Ba on Sn's site in Zn2SnO4 (space group P4122) was studied in HSE06, where its ZPL for capture of a valence-band hole (initial charge state -2) equals 1.70 eV, its reorganization energy for hole capture by the q = -2 defect equals 0.75 eV, its average phonon energy ⟨ħω⟩ for hole trapping at a defect of charge -2 equals 40 meV, its lower-bound estimate of the Huang–Rhys parameter S for hole trapping in charge state -2 equals 18.6, its classical barrier height Eb for nonradiative h⁺ capture at q = -2 equals 0.30 eV and its PL band maximum ħω_max for radiative capture of a VBM hole in charge state -2 equals 0.95 eV.
Within HSE06, Ag substituting for Mo in 2H-MoSe2 (remark: a charge may not be stable) is found to have a ZPL for capture of a valence-band hole (initial charge state -2) of 1.15 eV, a reorganization energy for hole capture by the q = -2 defect of 0.10 eV, an average phonon energy ⟨ħω⟩ for hole trapping at a defect of charge -2 of 22 meV, a lower-bound estimate of the Huang–Rhys parameter S for hole trapping in charge state -2 of 4.5, a classical barrier height Eb for nonradiative h⁺ capture at q = -2 of 2.83 eV and a PL band maximum ħω_max for radiative capture of a VBM hole in charge state -2 of 1.05 eV.
Within DD-RSH-CAM, Re substituting for Nb in ferroelectric LiNbO3 (space group R3c) is found to have a ZPL for capture of a valence-band hole (initial charge state +1) of 3.47 eV, a reorganization energy for hole capture by the q = +1 defect of 1.14 eV, an average phonon energy ⟨ħω⟩ for hole trapping at a defect of charge +1 of 89 meV, a lower-bound estimate of the Huang–Rhys parameter S for hole trapping in charge state +1 of 12.8, a classical barrier height Eb for nonradiative h⁺ capture at q = +1 of 1.20 eV and a PL band maximum ħω_max for radiative capture of a VBM hole in charge state +1 of 2.34 eV.
An Al interstitial in alpha-MoTe2 was studied in DD-RSH-CAM (remark: a lower state may be missing; may be too deep; this method missed its lab check on levels), where its ZPL of the conduction-band-to-defect transition (initial charge state 0) equals 0.72 eV, its relaxation energy E_rel (electron capture, initial charge 0) equals 0.04 eV, its emission peak energy for radiative electron capture in charge state 0 equals 0.68 eV and its photoluminescence linewidth at 300 K for recombination of a conduction-band electron with the defect in charge state 0 equals 0.11 eV.
Within DD-RSH-CAM, Ag substituting for Mg in MgAl2O4 spinel (space group Fd-3m) (remark: this method missed its lab check on levels) is found to have a ZPL of the conduction-band-to-defect transition (initial charge state 0) of 5.42 eV, a relaxation energy E_rel (electron capture, initial charge 0) of 1.14 eV, an average phonon energy ⟨ħω⟩ for electron trapping at a defect of charge 0 of 91 meV, a lower-bound Huang-Rhys factor for capture of an electron by the defect with charge 0 of 12.5, a classical barrier for nonradiative electron capture in the 0 charge state of 4.01 eV and an emission peak energy for radiative electron capture in charge state 0 of 4.28 eV.
Within HSE06, As on Ga's site in GaAl3P4 (space group P-43m) (an ordered alloy) is found to have a ZPL for capture of a valence-band hole (initial charge state 0) of 1.33 eV, a reorganization energy for hole capture by the q = 0 defect of 0.19 eV, an average phonon energy ⟨ħω⟩ for hole trapping at a defect of charge 0 of 44 meV, a lower-bound estimate of the Huang–Rhys parameter S for hole trapping in charge state 0 of 4.4, a classical barrier height Eb for nonradiative h⁺ capture at q = 0 of 1.72 eV and a PL band maximum ħω_max for radiative capture of a VBM hole in charge state 0 of 1.14 eV.
Vanadium substituting for Y in trigonal YOF was studied in HSE06 (remark: this method missed its lab check on levels), where its ZPL of the conduction-band-to-defect transition (initial charge state +1) equals 3.57 eV, its relaxation energy E_rel (electron capture, initial charge +1) equals 1.65 eV, its average phonon energy ⟨ħω⟩ for electron trapping at a defect of charge +1 equals 80 meV, its lower-bound Huang-Rhys factor for capture of an electron by the defect with charge +1 equals 20.7, its classical barrier for nonradiative electron capture in the +1 charge state equals 0.56 eV and its emission peak energy for radiative electron capture in charge state +1 equals 1.92 eV.
Ag substituting for Al in Ga3AlP4 (space group P-43m) (an ordered alloy) was studied in DD-RSH-CAM, where its ZPL of the conduction-band-to-defect transition (initial charge state -1) equals 1.39 eV, its relaxation energy E_rel (electron capture, initial charge -1) equals 0.19 eV, its average phonon energy ⟨ħω⟩ for electron trapping at a defect of charge -1 equals 30 meV, its lower-bound Huang-Rhys factor for capture of an electron by the defect with charge -1 equals 6.5, its classical barrier for nonradiative electron capture in the -1 charge state equals 1.88 eV and its emission peak energy for radiative electron capture in charge state -1 equals 1.20 eV.
Within DD-RSH-CAM, Sc substituting for Zn in MgZn3Se4 (space group P-43m) (an ordered alloy) (remark: this method missed its lab check on levels) is found to have a ZPL for capture of a valence-band hole (initial charge state 0) of 3.07 eV, a reorganization energy for hole capture by the q = 0 defect of 0.35 eV, an average phonon energy ⟨ħω⟩ for hole trapping at a defect of charge 0 of 27 meV, a lower-bound estimate of the Huang–Rhys parameter S for hole trapping in charge state 0 of 12.9, a classical barrier height Eb for nonradiative h⁺ capture at q = 0 of 5.33 eV and a PL band maximum ħω_max for radiative capture of a VBM hole in charge state 0 of 2.72 eV.
Within DD-RSH-CAM, a Co interstitial in monoclinic As2Se3 (space group P21/c) (remark: a lower state may be missing; a charge may not be stable; this method missed its lab check on levels) is found to have a ZPL for capture of a valence-band hole (initial charge state +1) of 1.51 eV, a reorganization energy for hole capture by the q = +1 defect of 0.18 eV, an average phonon energy ⟨ħω⟩ for hole trapping at a defect of charge +1 of 24 meV, a lower-bound estimate of the Huang–Rhys parameter S for hole trapping in charge state +1 of 7.5, a classical barrier height Eb for nonradiative h⁺ capture at q = +1 of 2.45 eV and a PL band maximum ħω_max for radiative capture of a VBM hole in charge state +1 of 1.33 eV.
Within DD-RSH-CAM, Pt substituting for Zn in MgZnSe2 (space group P-4m2) (an ordered alloy) is found to have a ZPL for capture of a valence-band hole (initial charge state -1) of 2.25 eV, a reorganization energy for hole capture by the q = -1 defect of 0.96 eV, an average phonon energy ⟨ħω⟩ for hole trapping at a defect of charge -1 of 17 meV, a lower-bound estimate of the Huang–Rhys parameter S for hole trapping in charge state -1 of 57.0, a classical barrier height Eb for nonradiative h⁺ capture at q = -1 of 0.43 eV and a PL band maximum ħω_max for radiative capture of a VBM hole in charge state -1 of 1.29 eV.
Within r2SCAN with HSE06 band edges, Mn substituting for Mg in sellaite (MgF2) (remark: this method missed its lab check on levels) is found to have a ZPL of the conduction-band-to-defect transition (initial charge state +1) of 5.79 eV, a relaxation energy E_rel (electron capture, initial charge +1) of 2.28 eV, an average phonon energy ⟨ħω⟩ for electron trapping at a defect of charge +1 of 70 meV, a lower-bound Huang-Rhys factor for capture of an electron by the defect with charge +1 of 32.7, a classical barrier for nonradiative electron capture in the +1 charge state of 1.36 eV and a photoluminescence linewidth at 300 K for recombination of a conduction-band electron with the defect in charge state +1 of 1.00 eV.